Computed values

At the r2SCAN level, tetragonal SmAuGa3 [I-4m2] shows a density of states within about 0.2 eV of the Fermi level of 0.864 states/eV per atom, a spin polarisation near the Fermi level of 64.72 % and a largest spin moment on one atom of 5.352 μB. At the r2SCAN+rVV10 level, rhombohedral TiTaNb2Co8 [R3m] shows a density of states within about 0.4 eV of the Fermi level of 1.351 states/eV per atom.